Computed values

DFT (PBE) predicts that Ti3ZrHfN5 (space group Imm2) has a DOS within ~0.2 eV of E_F of 0.385 states/eV per atom. WC predicts that Co3Rh3W2 (space group Amm2) has a DOS within ~0.2 eV of E_F of 0.720 states/eV per atom, an electron spin polarization in an energy window around E_F of -2.93 % and a largest on-site spin moment of 0.483 μB.